Computed values

NiAl3SiN5 [P2221] was studied in r²SCAN, where its D_calc equals 3.85 g/cc, its decomposition energy (negative if stable) equals 77 meV/atom and its cohesive energy equals 5.61 eV atom⁻¹. Within r²SCAN, MoO6SiSr [P-1] is found to have a D_calc of 3.75 g/cc, a decomposition energy (negative if stable) of 56 meV/atom and a cohesive energy of 6.04 eV atom⁻¹. Au2Ca2O3 [Pmm2] was studied in r²SCAN, where its D_calc equals 8.33 g/cc, its decomposition energy (negative if stable) equals 70 meV/atom, its cohesive energy equals 4.67 eV atom⁻¹ and its density of states at the Fermi level equals 0.14 per eV per atom. Within r²SCAN, Ta2NbC3 [Immm] is found to have a D_calc of 12.17 g/cc, a decomposition energy (negative if stable) of 13 meV/atom, a cohesive energy of 8.21 eV atom⁻¹ and a density of states at the Fermi level of 0.31 per eV per atom. Within r²SCAN, BiRh2Si3 [P1] is found to have a D_calc of 7.68 g/cc, a decomposition energy (negative if stable) of 63 meV/atom, a cohesive energy of 5.04 eV atom⁻¹ and a density of states at the Fermi level of 0.19 per eV per atom. Within r2SCAN+rVV10, La3S5Zr [C2/m] (no spin) is found to have a D_calc of 5.22 g/cc, a cohesive energy of 6.10 eV atom⁻¹ and a density of states at the Fermi level of 0.31 per eV per atom. Ba2MoO6Tc [I4/mmm] was studied in r²SCAN, where its D_calc equals 7.10 g/cc, its decomposition energy (negative if stable) equals 30 meV/atom, its cohesive energy equals 5.83 eV atom⁻¹ and its density of states at the Fermi level equals 0.23 per eV per atom. Within r²SCAN, AgCa4O5 [C2/m] is found to have a D_calc of 4.24 g/cc, a decomposition energy (negative if stable) of 40 meV/atom and a cohesive energy of 5.12 eV atom⁻¹. K8Nb3O24Ru4Sb [Pm-3m] was studied in r²SCAN, where its D_calc equals 5.11 g/cc, its decomposition energy (negative if stable) equals 42 meV/atom and its cohesive energy equals 4.99 eV atom⁻¹. Within r2SCAN+rVV10, Mn3As2 [C2/m] is found to have a D_calc of 5.70 g/cc, a cohesive energy of 3.59 eV atom⁻¹ and a density of states at the Fermi level of 0.312 per eV per atom. BaCu2Ti4 [Cmcm] was studied in r²SCAN, where its D_calc equals 4.85 g/cc, its decomposition energy (negative if stable) equals 173 meV/atom, its cohesive energy equals 4.01 eV atom⁻¹ and its density of states at the Fermi level equals 0.82 per eV per atom. Within r2SCAN+D4, C20H2O10N20Se18 [P-1] is found to have a D_calc of 3.06 g/cc and a decomposition energy (negative if stable) of 499 meV/atom. Within r²SCAN, N3NbSnSr [P2/c] is found to have a D_calc of 5.70 g/cc, a decomposition energy (negative if stable) of -2 meV/atom and a cohesive energy of 5.20 eV atom⁻¹. Ni2O4Zr [Pc] was studied in r2SCAN+U, where its D_calc equals 6.20 g/cc and its decomposition energy (negative if stable) equals 64 meV/atom. GaS5SnTa [P2_1/c] was studied in r2SCAN+rVV10, where its D_calc equals 4.89 g/cc, its decomposition energy (negative if stable) equals 49 meV/atom and its cohesive energy equals 4.60 eV atom⁻¹. CoO6Pd2Zr [Imma] was studied in r2SCAN+U, where its D_calc equals 6.43 g/cc, its decomposition energy (negative if stable) equals 175 meV/atom and its density of states at the Fermi level equals 0.24 per eV per atom. Within r2SCAN+rVV10, GeMnN5Si2 [P2_1/m] is found to have a D_calc of 4.22 g/cc, a decomposition energy (negative if stable) of 48 meV/atom and a cohesive energy of 5.43 eV atom⁻¹. MnO4Tl3 [P6_3] was studied in r2SCAN+U+rVV10, where its D_calc equals 7.93 g/cc. CrGa3Te6 [P2_1/m] was studied in r2SCAN+rVV10, where its D_calc equals 5.63 g/cc, its decomposition energy (negative if stable) equals 17 meV/atom, its cohesive energy equals 3.17 eV atom⁻¹ and its density of states at the Fermi level equals 0.21 per eV per atom. FeNb2 [I4/mmm] was studied in r²SCAN, where its D_calc equals 8.35 g/cc, its decomposition energy (negative if stable) equals 88 meV/atom, its cohesive energy equals 5.78 eV atom⁻¹ and its density of states at the Fermi level equals 0.58 per eV per atom. Within r²SCAN, Ba2GaO6Sb [Fm-3m] is found to have a D_calc of 7.13 g/cc, a decomposition energy (negative if stable) of -7 meV/atom and a cohesive energy of 5.07 eV atom⁻¹. Within r²SCAN, Gd2O5Ta [P6_3/mmc] is found to have a D_calc of 7.73 g/cc, a decomposition energy (negative if stable) of 306 meV/atom, a cohesive energy of 6.99 eV atom⁻¹ and a density of states at the Fermi level of 0.09 per eV per atom. Cu2FPSe4 [C2/m] was studied in r2SCAN+rVV10, where its D_calc equals 4.77 g/cc, its decomposition energy (negative if stable) equals 31 meV/atom, its cohesive energy equals 3.47 eV atom⁻¹ and its density of states at the Fermi level equals 0.72 per eV per atom. Within r²SCAN, Cu3GdO3 [P2/c] is found to have a D_calc of 6.75 g/cc, a decomposition energy (negative if stable) of 35 meV/atom and a cohesive energy of 5.09 eV atom⁻¹.